[CHGNet 0.3.0 (machine-learned potential)] Th2N2S(11-20) surface (#164), 15.9 Å thin film: surface energy per unit area = 0.68 J/m²
[r2SCAN+rVV10] Ti3Ru3Ni2Al2 (Amm2): mean atomic volume = 13.4 Å³/atom
[r2SCAN+SOC] CuSc4C2Sb (#187), indium dopant on an antimony site (In(Sb)), 1/4 substitution (remark: doubtful: it includes the strain energy of another functional's geometry): substitutional energy = 0.36 eV
[r²SCAN] Pt3TaCa2Ge4 (#115), neutral vacancy on the platinum sublattice (V(Pt)) (5-fold site), periodic cell with 30 atoms: DOS within ~0.4 eV of EF = 0.387 states/eV per atom
[r2SCAN+SOC] CsAuClF2 (C2/m), (100) surface, 9.4 Å film: surface energy per unit area = 0.21 J/m²
[DFT-LDA] Zr6C3N2(110) surface (#12), 4.7 Å thin film (remark: doubtful: it includes the strain energy of another functional's geometry): surface energy per unit area = 2.76 J/m²
[HSE] Zr2Hf2C3(001) surface (#2), 16.8 Å thin film (remark: doubtful: it includes the strain energy of another functional's geometry): surface energy per unit area = 2.21 J/m²
[r²SCAN] TiZr2Hf2N5(110) surface (#107), 6.7 Å thin film: workfunction = 2.17 eV
[HSE] Sn4Cu2Ni(010) surface (#12), 10.3 Å thin film (remark: doubtful: it includes the strain energy of another functional's geometry): surface energy per unit area = 0.85 J/m²
[GGA-PBEsol] Sn2WNb5 (#115): mean atomic volume = 17.8 Å³/atom
[HSE] BiMgRb(100) surface (#129), 9.9 Å thin film: surface energy per unit area = 0.36 J/m²
[r2SCAN+D3(BJ)] GaAl5N6 (Amm2), neutral N vacancy (site 2 of 6), 48-atom cell, from the pure elements (remark: doubtful: it includes the strain energy of another functional's geometry): defect formation energy = 6.01 eV
[r2SCAN+rVV10] MnTa2 (#139): DOS within ~0.2 eV of EF = 0.343 states/eV per atom, Fermi-surface average of vF = 6.587 10⁵ m/s
[PBEsol+DMFT] CrNb4ZrC6 (#10), neutral vacancy on the niobium sublattice (V(Nb)) (site 2 of 2), periodic cell with 24 atoms (remark: not the ground state): largest screened d-shell local moment in the paramagnetic phase = 1.317 μ_B, maximum equal-time d-shell moment = 2.283 μ_B
[rVV10] InSb3S6 (#11): frequency of the lowest Γ-point optical mode (negative values denote imaginary frequencies) = 23.26 cm-1
[PET-OMat-S (machine-learned potential)] Ga2Au3Sr (#191): mean atomic volume = 21.2 Å³/atom
[TM] Zr2HfSTe5 (#8) (remark: doubtful: it includes the strain energy of another functional's geometry): enthalpy of formation = -1.03 eV per atom
[GGA-PBEsol] NiMnCu4Ge2S8 (#38): net magnetic moment μ = 0.34 μB per atom
[PET-OMAD-S (machine-learned potential)] ZnCdMg2S4 (#8) (remark: without LO-TO splitting): highest optical phonon frequency at Γ = 353 cm-1
[rev-vdW-DF2] ZnNi2Ca2(100) surface (#71), 4.1 Å thin film: workfunction = 3.30 eV
[GGA-PBEsol] Zr3Mg(11-20) surface (#166), 12.7 Å thin film: surface energy per unit area = 1.59 J/m²
[rVV10] Mo6NbTi (#38): DOS within ~0.4 eV of EF = 0.645 states/eV per atom
[PBEsol+DMFT] Zr4FeCu3 (P4/mmm): largest screened d-shell local moment in the paramagnetic phase = 0.576 μ_B, maximum equal-time d-shell moment = 1.778 μ_B, m*/m_band = 1.217
[HSE] Al3In4As6Sb (#8), zinc dopant on an indium site (Zn(In)) (site 1 of 4), 1/12 substitution (remark: doubtful: it includes the strain energy of another functional's geometry): substitutional energy = 0.77 eV